DFT results

Compound	Space group	Functional	Result
CoSi2(110) grown on CrB4(101)	-	r²SCAN+rVV10	ideal work of separation (W_sep) 3.07 J/m²; shortest nearest-neighbor distance across the interface 1.99 Å; work function of CoSi2 minus that of CrB4 -0.365 eV
CaHf3O8Rb2	R-3m	r²SCAN	incompressibility 69 GPa
P-4m2 Si3Ge(112) [diamond structure (110)] on R-3 ZnSnF6(01-12)	-	r²SCAN+rVV10	ideal work of separation (W_sep) 0.842 J/m²; shortest nearest-neighbor distance across the interface 1.75 Å; dipole-induced potential shift at the interface -1.39 eV
P21/c Pd7Se2(001) on Fm-3m HgF2(100)	-	r²SCAN+rVV10	shortest nearest-neighbor distance across the interface 2.14 Å; dipole-induced potential shift at the interface -2.52 eV